Simulation summary

At the DFT-r2SCAN level, Li3 O4 (space group P-6m2) shows an E_form of -1.29 eV per atom. At the DFT-HSE06 level, La3 O6 Y1 (space group R-3) shows an E_form of -3.58 eV per atom. At the DFT-r2SCAN level, Sc4TiC4 (space group C2/m) shows an E_form of -0.60 eV per atom. According to r2SCAN+rVV10, Al1 Be4 Sb1 Te4 (space group R3m) has an E_form of -0.38 eV per atom. According to revTPSS, Au3 Be4 (space group R-3) has an E_form of -0.10 eV per atom. At the DFT-r2SCAN level, hexagonal rhodium monoboride shows an E_form of -0.43 eV per atom. At the r2SCAN+rVV10 level, In7 Ir9 S24 (space group C2/m) shows an E_form of -0.60 eV per atom. According to r2SCAN+rVV10, ordered TiSe0.5S1.5 (space group P-3m1) has an E_form of -1.46 eV per atom.